Simulation summary

iron(III) oxyfluoride (Cmcm) / r2SCAN+U / crystallographic density D_x: 4.09 g/cm^3; vs experimental value: FeOF (rutile, P42/mnm): density 4.55 g/cm³ (single crystal, X-ray density, X-ray cell)
iodide of Millon's base (Hg2NI) / r2SCAN / first-step O2 uptake by mass: 3.0 %
K2La2USe5 (R-3m) / r2SCAN / crystallographic density D_x: 5.31 g/cm^3 / ΔE vs. competing phases: 15 meV/atom / cohesive energy per atom: 4.72 eV per atom / N(E_F): 0.23 per eV per atom
TbPd2AgIn2 (P-3m1) / PBE / formation enthalpy: -0.54 eV per atom